Calculated properties

With HSE06-D3(BJ)//r²SCAN+rVV10 with a ωB97M-V cluster correction, we obtain for the etch step (*Si)2(*SiI)SiI + Cl(g) → (*Si)2SiICl + *SiI• (Cl• breaking the Si-Si dimer bond) on Si(100)-(2×1), with one I on each dimer atom (1.18 nm² cell) (remark: not checked against measurements; includes the strain of a crowded layer; without the halogen atom's spin-orbit coupling) an initial-state adsorption energy E_ads (negative values indicate binding) of -0.60 eV.
Calculations on the ligand transfer F* + AlCl(CH3)2 → CH3* + AlFCl(CH3), which hands CH3 to a top In atom (originally bonded to 6 F; already with 2 CH3 in place of as many F) on (01-12) surface of InF3 (1.17 nm² supercell) with r²SCAN+rVV10 (remark: not checked against measurements) yield an initial-state adsorption energy E_ads (negative values indicate binding) of -2.64 eV.
Calculations on the reaction (O)2AlCl* + H2O → (O)2Al(OH)* + HCl (co-reactant's ligand exchange; following O-H* + AlCl3 → O-AlCl2* + HCl and then O-H* + O-AlCl2* → (O)2AlCl* + HCl; the grafted Al is bonded to two O and one OH of the surface) on OH-terminated amorphous SiO2 (4.1 OH nm⁻²) (cell area 1.45 nm²) with r²SCAN+rVV10 (remark: not checked against measurements; includes a rearrangement of the surface; one patch of a glass that a learned potential made) yield an initial-state adsorption energy ΔE_ads (negative if energetically favourable) of -1.44 eV.
With RPBE//r²SCAN+rVV10, we obtain for the etch step CCl4(g) → CCl3 (near the surface, with no covalent bond to it) + Cl (on 1 Ga) (CCl4 breaking its C-Cl bond) on pristine GaP(110) surface (1.25 nm² supercell) (remark: not checked against measurements) an initial-state adsorption energy E_ads (negative values indicate binding) of 0.28 eV and an energy of reaction, separated reactants to product of 0.75 eV.
With HSE06-D3(BJ)//r²SCAN+rVV10, we obtain for the etch step (*N)2(*NH)SiF + H2O(g) → (*N)2SiF(OH)···*NH2 (H2O adding across the Si-N back bond (to *NH)) on a-Si3N4 surface at coverages of 4.3 nm⁻² for NH2 and 4.3 nm⁻² for NH (Si bound before reaction to one F (1.61 Å) and three N (1.70, 1.78 and 1.82 Å), 1.16 nm² in-plane cell) (remark: not checked against measurements; one patch of a glass that a learned potential made; one site of one small amorphous model; the surface is metastable, as it has a lower form) a binding energy of the reactant to the surface (negative if bound) of -0.67 eV.
Calculations on the etch step (*Ge)SiH2(OH) + H2O(g) → *GeH + SiH2(OH)2(g) (H2O breaking the last Si-Ge back bond) on H-terminated Ge(111) (one H per surface Ge atom) (cell area 1.25 nm²) with HSE06-D3(BJ)//r²SCAN+rVV10 with a CCSD(T) cluster correction (remark: not checked against measurements) yield a binding energy of the reactant to the surface (negative if bound) of -0.33 eV, an energy of the separated products relative to the separated reactants of -0.62 eV, a relative energy of the adsorbed product state (separated reactants = 0) of -0.89 eV and an energy required to desorb the volatile reaction product of 0.27 eV.
With r²SCAN+rVV10, we obtain for the reaction O-H* + Ta(NMe2)5 → O-Ta(NMe2)4* + HNMe2 (first ligand exchange) on wurtzite ZnO(0001) with a bridging hydroxyl coverage of 5.6 OH/nm² (1.08 nm² supercell) (remark: not checked against measurements; the polar slab has an unscreened field) a binding energy before reaction (negative if bound) of -1.62 eV, an overall reaction energy, from separated reactants to separated products of -0.37 eV, a ΔE_rxn from the separated reactants to the separated products, at the most favourable site found of -2.59 eV, an energy change from separated reactants to products still adsorbed on the surface of -1.43 eV and an energy needed to release the adsorbed product into the gas phase of 1.06 eV.
Calculations on the reaction ZnEt2 → ZnEt* + Et* (dissociative adsorption) on uncovered monoclinic WO3(001) (1.08 nm² supercell) with RPBE//r²SCAN+rVV10 (remark: not checked against measurements; crowded by its periodic images) yield a binding energy before reaction (negative if bound) of 0.57 eV.
Calculations on the etch step (*C)3Si• + NF3(g) → (*C)3SiF + NF2(g) (the dangling bond taking F from NF3) on 4H-SiC(0001) with a monolayer of H (one on each outermost Si atom) (cell area 0.98 nm²) with rev-vdW-DF2//r²SCAN+rVV10 (remark: not checked against measurements; on the hexagonally stacked one of this polytype's two terraces) yield a binding energy of the reactant to the surface (negative if bound) of -0.14 eV, an energy of the separated products relative to the separated reactants of -3.77 eV, a relative energy of the adsorbed product state (separated reactants = 0) of -3.88 eV and an energy required to desorb the volatile reaction product of 0.11 eV.
Calculations on the ligand transfer F* + TiCl4 → Cl* + TiFCl3, which hands Cl to a top Y atom (originally bonded to 3 O and 3 F) on fluorinated (111)-oriented slab of bixbyite Y2O3 with 3.1 × 10¹⁴ fluorine atoms per cm² (1.94 nm² supercell) with RPBE//r²SCAN+rVV10 (remark: not checked against measurements; the reagent may bind far more strongly at the surface's O) yield an initial-state adsorption energy E_ads (negative values indicate binding) of -0.75 eV.
Calculations on the reaction GaCl3(g) → GaCl2* + Cl* (dissociative adsorption; GaCl2 goes to the As atom and Cl to the In atom) at two bonded surface atoms (bare In and bare As) on bare InAs(110) surface (1.57 nm² supercell) with ωB97M-V//r²SCAN+rVV10 (remark: not checked against measurements) yield a binding energy before reaction (negative if bound) of -2.31 eV and a product energy referenced to the separated reactants of -1.85 eV.
With HSE06-D3(BJ)//r²SCAN+rVV10, we obtain for the etch step (*Ge)GeCl3 + HCl(g) → *GeH + GeCl4(g) (HCl breaking the last Ge-Ge back bond; once the site has reacted with 2 Cl2) on Si0.5Ge0.5(100)-(2×1), with one Cl on each dimer atom (at the Ge that starts bonded to Cl at 2.17, Cl at 2.17, Cl at 2.18 and Ge at 2.57 Å, whose 2.57 Å bond breaks, 1.22 nm² cell) (remark: not checked against measurements; includes the strain of a crowded layer; one random arrangement of the alloy) a binding energy of the reactant to the surface (negative if bound) of -0.22 eV.
With ωB97M-V//r²SCAN+rVV10, we obtain for the reaction OH* + MeOH → OMe* + H2O (surface group's replacement) on hydroxylated h-La2O3(0001) with 10.0 OH/nm² (1.20 nm² supercell) (remark: not checked against measurements) a binding energy before reaction (negative if bound) of -1.03 eV, an overall reaction energy, from separated reactants to separated products of -0.10 eV, an energy change from separated reactants to products still adsorbed on the surface of -0.42 eV and an energy needed to release the adsorbed product into the gas phase of 0.33 eV.
Calculations on the etch step O2(g) → 2 O (each on 1 Ta) (O2 breaking its O-O bond) on bare cubic TaN(100), distorted (1.54 nm² supercell) with RPBE//r²SCAN+rVV10 (remark: not checked against measurements; its electronic state is in doubt; the ideal slab's distortion is peculiar to this cell) yield an initial-state adsorption energy E_ads (negative values indicate binding) of -3.23 eV and an energy of reaction, separated reactants to product of -7.38 eV.
With HSE06-D3(BJ)//r²SCAN+rVV10, we obtain for the etch step *AlCl + Cl2(g) → *AlCl-Cl + Cl (on 1 Al), where Cl is shared with Al (Cl2 splitting its Cl-Cl bond; once the site has reacted with 1 Cl2) on clean AlN(10-10) (cell area 0.93 nm²) (remark: not checked against measurements) a binding energy of the reactant to the surface (negative if bound) of -0.95 eV.
Calculations on the reaction N-H* + ZrCl4 → N-ZrCl3* + HCl (first ligand exchange) on TiN(111) where the next N layer is entirely NH (0.93 nm² supercell) with RPBE//r²SCAN+rVV10 (remark: not checked against measurements) yield a binding energy before reaction (negative if bound) of 0.32 eV, an overall reaction energy, from separated reactants to separated products of 0.09 eV, an energy change from separated reactants to products still adsorbed on the surface of 0.05 eV and an energy needed to release the adsorbed product into the gas phase of 0.04 eV.
With ωB97M-V//r²SCAN+rVV10, we obtain for the ligand transfer F* + HI → I* + HF, which hands I to a top Al atom (originally bonded to 5 F) on α-AlF3(11-20) surface (1.39 nm² supercell) (remark: not checked against measurements) an initial-state adsorption energy E_ads (negative values indicate binding) of -0.58 eV, a net reaction energy including product desorption, relative to the separated reactants of 0.30 eV, a reaction energy with products still adsorbed, relative to the separated reactants of -0.64 eV and an energy of the desorbed gaseous product relative to its adsorbed state of 0.95 eV.
Calculations on the etch step *HfF4 + HCl(g) → *HfF4-Cl + H (on 1 O), where Cl is shared with Hf (HCl splitting its H-Cl bond) on amorphous-phase HfO2, θ(F) = 6.7 nm⁻² (site with one Hf atom initially bonded to three O (1.96, 2.03, 2.03 Å) and four F (2.16, 2.18, 2.25, 2.43 Å), 1.19 nm² surface cell) with ωB97M-V//r²SCAN+rVV10 (remark: not checked against measurements; one patch of a glass that a learned potential made; one site of one small amorphous model; the surface is metastable, as it has a lower form) yield an initial-state adsorption energy E_ads (negative values indicate binding) of -0.56 eV.
With rev-vdW-DF2//r²SCAN+rVV10, we obtain for the ligand transfer Cl* + CH3COOH → CH3COO* + HCl, which hands CH3COO to a top Ni atom (originally bonded to 5 Cl) on (10-14) surface of NiCl2 (1.44 nm² supercell) (remark: not checked against measurements) an initial-state adsorption energy E_ads (negative values indicate binding) of -0.88 eV, a net reaction energy including product desorption, relative to the separated reactants of 0.37 eV, a reaction energy with products still adsorbed, relative to the separated reactants of 0.31 eV and an energy of the desorbed gaseous product relative to its adsorbed state of 0.06 eV.
With HSE06-D3(BJ)//r²SCAN+rVV10, we obtain for the reaction AsH3(g) + Cl* → AsH2* + HCl(g) (exchange with a surface group; the molecule's H atom bonds to the surface group's Cl atom, and the rest of the molecule stays on the surface) at a surface Ga atom on otherwise clean c(4×4)α-reconstructed GaAs(001) (adjacent As capped with H, central dimer of the block, 1.28 nm² supercell) (remark: not checked against measurements) a binding energy before reaction (negative if bound) of -0.82 eV, an overall reaction energy, from separated reactants to separated products of 0.35 eV and an energy change from separated reactants to products still adsorbed on the surface of 0.50 eV.
Calculations on the etch step (*N)(*O)2Si(OH) + H2O(g) → (*O)2Si(OH)2 + *NH (H2O breaking the Si-N back bond) on amorphous Si2N2O with 1.7 NH2, 3.4 OH and 3.4 NH per nm² (at the Si that starts bonded to O at 1.62, O at 1.63, O at 1.63 and N at 1.71 Å, whose 1.71 Å bond breaks, 1.18 nm² cell) with r²SCAN+rVV10 (remark: not checked against measurements; one patch of a glass that a learned potential made; one site of one small amorphous model; the surface is metastable, as it has a lower form) yield a binding energy of the reactant to the surface (negative if bound) of -1.01 eV and a product energy relative to the separated reactants at the best site found of -0.48 eV.
Calculations on the etch step O3(g) → O (on 1 S) + O2 (near the surface, with no covalent bond to it) (O3 breaking its O-O bond) on 1L-MoS2 (1.40 nm² supercell) with RPBE//r²SCAN+rVV10 (remark: not checked against measurements) yield an initial-state adsorption energy E_ads (negative values indicate binding) of 0.10 eV.
With rev-vdW-DF2//r²SCAN+rVV10, we obtain for the ligand transfer F* + SiI4 → I* + SiFI3, which hands I to a top Li atom (originally bonded to 5 F) on (100) surface of LiF (1.18 nm² supercell) (remark: not checked against measurements) an initial-state adsorption energy E_ads (negative values indicate binding) of -0.39 eV, a reaction energy with products still adsorbed, relative to the separated reactants of 0.45 eV and an E_rxn for the most stable form of the surface found, isolated reactants to isolated products of 0.07 eV.
With HSE06-D3(BJ)//r²SCAN+rVV10, we obtain for the reaction O-AlMe(OiPr)* + N2O → O-Al(OMe)(OiPr)* + N2 (oxidant's insertion; following O-H* + AlMe2(OiPr) → O-AlMe(OiPr)* + CH4; the grafted Al is bonded to one O and one OH of the surface) on hydroxylated α-Al2O3(0001) surface with 15.3 nm⁻² of bridging OH (cell area 1.37 nm²) (remark: not checked against measurements) an initial-state adsorption energy ΔE_ads (negative if energetically favourable) of -0.38 eV, an energy of the separated products relative to the separated reactants of -3.30 eV, a relative energy of the adsorbed product state before desorption (separated reactants = 0) of -3.51 eV and an energy change on desorption of the product molecule (adsorbed → gas) of 0.21 eV.
Calculations on the etch step HCl(g) → Cl (on 1 In) + H (on 1 O) (HCl splitting its H-Cl bond, starting over In and O) on fluorinated bixbyite In2O3(111), with 10.1 F per nm² (1.78 nm² cell) with rev-vdW-DF2//r²SCAN+rVV10 (remark: not checked against measurements; the surface has many forms, and lower ones may exist) yield an initial-state adsorption energy E_ads (negative values indicate binding) of -0.34 eV and an energy of reaction, separated reactants to product of -0.68 eV.
With HSE06-D3(BJ)//r²SCAN+rVV10, we obtain for the reaction H2(g) + CH3* → H* + CH4(g) (exchange with a surface group; the molecule's H atom bonds to the surface group's C atom, and the rest of the molecule stays on the surface) at a surface Al atom on otherwise adsorbate-free AlAs(110) surface (H bonded to a neighbouring As, A = 1.36 nm² per cell) (remark: not checked against measurements) a binding energy before reaction (negative if bound) of -0.17 eV, an overall reaction energy, from separated reactants to separated products of 0.16 eV, an energy change from separated reactants to products still adsorbed on the surface of -0.15 eV and an energy needed to release the adsorbed product into the gas phase of 0.31 eV.
With rev-vdW-DF2//r²SCAN+rVV10, we obtain for the reaction H2(g) + Cl* → H* + HCl(g) (exchange with a surface group; the molecule's H atom bonds to the surface group's Cl atom, and the rest of the molecule stays on the surface) at a surface In atom on otherwise adsorbate-free InN(11-20) surface (H bonded to a neighbouring N, A = 1.40 nm² per cell) (remark: not checked against measurements) a binding energy before reaction (negative if bound) of -0.09 eV and an overall reaction energy, from separated reactants to separated products of 1.18 eV.
With RPBE//r²SCAN+rVV10, we obtain for the reaction Cu(acac)2 → Cu(acac)* + acac* (dissociative adsorption) on bare Mo(110) facet (1.12 nm² supercell) (remark: not checked against measurements; a bond of the adsorbed molecule has already changed) a binding energy before reaction (negative if bound) of -1.16 eV.